Computed values

| compound | symmetry | system | method | remark | length of the most stretched Ru–Al bond at 12.5% tensile strain [angstrom] |
|---|---|---|---|---|---|
| RuAl | Pm-3m | in tension along [111], other stresses relaxed | r2SCAN | run without spin, though a magnetic state lies lower at the highest stress | 2.904 |